DFT results

When a rhombohedral VTlF2(11-20) slab (R-3m) (6.5 Å film) is calculated with r2SCAN, the surface energy σ is 0.68 J/m².
When a tetragonal Hf2Zr2TiN5(110) slab (I4mm) (9.0 Å film) is calculated with r²SCAN+SOC (remark: doubtful: it includes the strain energy of another functional's geometry), the surface energy σ is 1.57 J/m².
When a monoclinic Ag2HgGeS3Te(010) slab (Cm) (4.0 Å film) is calculated with HISS (remark: doubtful: it includes the strain energy of another functional's geometry), the surface energy σ is 0.36 J/m².
We ran PET-OMat-S+D3(BJ) (machine-learned potential) on an orthorhombic YWN3(010) slab (Ama2) (14.5 Å film) and found that its surface energy σ is 1.28 J/m².
When a tetragonal ZrCuSiP(100) slab (P4/nmm) (3.6 Å film) is calculated with r2SCAN, the surface energy σ is 1.64 J/m².
When a tetragonal Rb2ZrCl4Br2(101) slab (I4/m) (11.9 Å film) is calculated with r2SCAN, the surface energy σ is 0.08 J/m².
When an orthorhombic In2GaSb3(010) slab (Imm2) (6.8 Å film) is calculated with PBEsol, the surface energy σ is 0.50 J/m².
We ran SevenNet-0 (machine-learned potential) on a monoclinic In2O3(001) slab (C2/m) (19.8 Å film) and found that its surface energy σ is 0.70 J/m².
When an orthorhombic Fe7Co(110) slab (Fmmm) (7.9 Å film) is calculated with PBEsol (remark: doubtful), the surface energy σ is 3.01 J/m².
We ran PBEsol on the (001) face of westerveldite (FeAs) (5.9 Å film) (remark: not the ground state) and found that its surface energy σ is 1.77 J/m².
We ran PBEsol on a tetragonal CaPt2GeSi(100) slab (P4/nmm) (6.4 Å film) and found that its surface energy σ is 1.10 J/m².
When a tetragonal Mg2Zn3Te5(100) slab (I-4m2) (8.8 Å film) is calculated with PET-OMat-S (machine-learned potential), the surface energy σ is 0.25 J/m².
When the (001) surface of La3NPBi (P21/m) (9.3 Å film) is calculated with HSE06 (remark: doubtful: it includes the strain energy of another functional's geometry), the surface energy σ is 0.62 J/m².
We ran PBEsol on a rhombohedral CaPd2NiGa4(10-10) slab (R-3m) (4.8 Å film) and found that its surface energy σ is 1.19 J/m².
We ran PBEsol on a monoclinic Mn3Co2(001) slab (C2/c) (11.7 Å film) (remark: doubtful) and found that its surface energy σ is 3.79 J/m².
When a rhombohedral BeHgS2(11-20) slab (R3m) (7.5 Å film) is calculated with MACE-MPA-0 (machine-learned potential), the surface energy σ is 0.05 J/m².
When a rhombohedral Ag2Cu3(10-11) slab (R-3m) (4.7 Å film) is calculated with r²SCAN+D4, the surface energy σ is 1.49 J/m².
When a monoclinic CoPS(110) slab (P21/c) (11.3 Å film) is calculated with r2SCAN, the surface energy σ is 1.83 J/m².
When a tetragonal TiPdNiAu(100) slab (I-4m2) (7.7 Å film) is calculated with EAM (force field), the surface energy σ is 1.40 J/m².
When a monoclinic Cr2AgS4(001) slab (C2/m) (10.5 Å film) is calculated with HSE06 (remark: doubtful: it includes the strain energy of another functional's geometry), the surface energy σ is 1.56 J/m².
We ran PBEsol on a trigonal Sc2Ir3Zn(11-20) slab (P-3m1) (13.3 Å film) and found that its surface energy σ is 2.10 J/m².
We ran PBEsol+D3(BJ) on a tetragonal K2SCl4Br2(101) slab (I4/m) (17.0 Å film) (remark: doubtful: it includes the strain energy of another functional's geometry) and found that its surface energy σ is 0.25 J/m².
When a rhombohedral CdSnAsSb(11-20) slab (R3m) (8.9 Å film) is calculated with r²SCAN+SOC (remark: doubtful: it includes the strain energy of another functional's geometry), the surface energy σ is 0.48 J/m².
When an orthorhombic ScZr4In(010) slab (Cmmm) (7.1 Å film) is calculated with PET-OMat-S (machine-learned potential) (remark: doubtful), the surface energy σ is 1.60 J/m².